First-principles data

Calculations on VWSe2Te2 (P3m1) (on the lattice of TaWSe2Te2) with rev-vdW-DF2 yield an average nearest-neighbour interatomic distance of 2.602 Å and an average distance from the V site to its 6 nearest neighbors of 2.611 Å. With GGA-PBEsol, we obtain for rhombohedral AlSb (R-3m, no. 166) (at 2 GPa) a stiffness matrix element C44 of 10.92 GPa.